First-principles data

crystal  system  functional  lowest optical phonon at the zone centre (negative if imaginary) [cm⁻¹]
tin diselenide  sheet, lattice fixed to that of SnS$_2$  r²SCAN  116.2